First-principles data

Within DFT (LDA), polar orthorhombic (Pca21) HfO2 with Y on 12.5% of the cation sites and compensating vacancies on 3.12% of the O sites (unstressed, a single quasi-random Hf28Y4O62 supercell, uniform P reversal in which polar and spacer layers trade places) (remark: the same calculation in r2SCAN+rVV10 missed its lab check; real films switch at far lower fields) is found to have an intrinsic coercive field from the maximum slope of the switching path, forward of 7.8 MV/cm and an intrinsic coercive field for backward switching, from the steepest slope of the energy path of 3.0 MV/cm.